{"formula": "hydroxylated wurtzite ZnO(0001), with 5.6 bridging OH per nm²", "case": "ordered monolayer of the aminosilane C14H16F17NSi (O-H* + R-SiMe2(NMe2) → O-SiMe2R* + HNMe2, R = 1H,1H,2H,2H-perfluorodecyl), 2.22 molecules per square nanometre, with 2 in the computational cell", "xc": "rev-vdW-DF2", "remark": "not checked against measurements; the polar slab has an unscreened field", "energy change per molecule on reaction of the gas with the uncoated surface (negative if energy is released) [eV]": -1.43, "area-normalised energy of reaction between the uncoated substrate and the vapour (negative when exothermic) [eV/nm²]": -3.2}
{"formula": "monoclinic ZrO₂", "sg": "P2₁/c", "case": "Nb_Zr-Sr_Zr pair, charge -2, spin 1/2, about C1 symmetry, nucleus: O with 3 Zr at 2.07 to 2.34 Å and 1 Nb at 2.29 Å, 2.29 Å from the atom with the most spin", "xc": "r2SCAN on HSE06 geometries", "remark": "in a test radical the isotropic part was over 25% off the all-electron value", "isotropic hyperfine interaction with the oxygen-17 nucleus [MHz]": -3.34, "¹⁷O dipolar hyperfine coupling T (A∥ = a_iso + 2T) [MHz]": -2.86}